Calculated properties

HSE06 on r2SCAN geometries run on reduced-density amorphous InGaZnO4 (ρ = 4.75 g cm⁻³), In atom (with a share of the trapped electrons; neighbours O at 2.21, 2.24 and 2.26 Å; nearest metal Zn at 2.76 Å; 3.15 Å from the defect) at interstitial H (charge -1; as a hydroxyl; nearest metals In at 2.6 Å, Zn at 2.7 Å, In at 2.7 Å, Ga at 3.0 Å and Ga at 3.1 Å) (remark: such values missed their lab check, which had only other elements; a learned potential made the glass; metals trap two of the electrons, and in HSE06 such forms are almost never as stable as charge +1) finished: ¹¹⁵In NQCC (C_Q) = -392 MHz, electric-field-gradient (EFG) asymmetry η = 0.77